First-principles data

Q: What does DFT (PBEsol) give for α-ThSi2-type LaSi2?
A: The total magnetic moment per atom is 0.0 Bohr magnetons per atom.

Task: estimate the r2SCAN meta-GGA result for TaPt3 [P21/m].
Answer: total magnetic moment per atom 0.0 Bohr magnetons per atom

Q: What does r2SCAN meta-GGA give for AgCuS [No. 63]?
A: The total magnetic moment per atom is 0.0 Bohr magnetons per atom.

Task: estimate the HSE06 hybrid DFT result for Ag2Cd(CO3)2 [No. 148].
Answer: total magnetic moment per atom 0.0 Bohr magnetons per atom

Q: What does r2SCAN meta-GGA give for AlSbO4 [No. 12]?
A: The total magnetic moment per atom is 0.0 Bohr magnetons per atom.

Task: estimate the r2SCAN meta-GGA result for ZrPt4Ga6 [No. 187].
Answer: total magnetic moment per atom 0.0 Bohr magnetons per atom

Task: estimate the r2SCAN meta-GGA result for MnP-type MoAs [Pnma].
Answer: total magnetic moment per atom 0.0 Bohr magnetons per atom

Q: What does r2SCAN meta-GGA give for SrMg9Cu3 [No. 12]?
A: The total magnetic moment per atom is 0.0 Bohr magnetons per atom.

Q: What does r2SCAN+rVV10 give for Y4CI5 [No. 12]?
A: The total magnetic moment per atom is 0.0 Bohr magnetons per atom.

Q: What does r2SCAN+rVV10 give for PtPb2 [No. 140]?
A: The total magnetic moment per atom is 0.0 Bohr magnetons per atom.

Task: estimate the r2SCAN+rVV10 result for Cu(H2PO2)2 [No. 14] (remark: the magnetic order is undecided).
Answer: total magnetic moment per atom 0.1 Bohr magnetons per atom

Task: estimate the r2SCAN meta-GGA result for LaNi4Zn8 [No. 139].
Answer: total magnetic moment per atom 0.0 Bohr magnetons per atom

Task: estimate the HSE06 hybrid DFT result for GaV3O9 [No. 15].
Answer: total magnetic moment per atom 0.0 Bohr magnetons per atom

Task: estimate the r2SCAN+rVV10 result for Dy4AsTe3 [No. 65] (remark: 4f moments left out).
Answer: total magnetic moment per atom 0.0 Bohr magnetons per atom

Q: What does r2SCAN meta-GGA give for ZnAl2 [No. 164]?
A: The total magnetic moment per atom is 0.0 Bohr magnetons per atom.

Q: What does r2SCAN meta-GGA give for CdGaPS [No. 29]?
A: The total magnetic moment per atom is 0.0 Bohr magnetons per atom.

Q: What does r2SCAN meta-GGA give for CaZrO3 [No. 161]?
A: The total magnetic moment per atom is 0.0 Bohr magnetons per atom.

Task: estimate the r2SCAN meta-GGA result for La8P4Se3 [C2/m].
Answer: total magnetic moment per atom 0.0 Bohr magnetons per atom

Task: estimate the HSE06 hybrid DFT result for Lu2Pt2O7 [Fd-3m].
Answer: total magnetic moment per atom 0.0 Bohr magnetons per atom

Q: What does HSE06 hybrid DFT give for Na2CdGeS4 [I-4]?
A: The total magnetic moment per atom is 0.0 Bohr magnetons per atom.

Q: What does r2SCAN meta-GGA give for NaZr3N4 [No. 65]?
A: The total magnetic moment per atom is 0.0 Bohr magnetons per atom.

Task: estimate the r2SCAN meta-GGA result for Ca2Pd4As3 [I-4m2].
Answer: total magnetic moment per atom 0.0 Bohr magnetons per atom

Q: What does HSE06 hybrid DFT give for Tl2Ti4SbO4(PO4)5 [No. 5]?
A: The total magnetic moment per atom is 0.0 Bohr magnetons per atom.

Q: What does r2SCAN meta-GGA give for Y2TeSe [No. 160] (remark: the magnetic order is undecided)?
A: The total magnetic moment per atom is 0.0 Bohr magnetons per atom.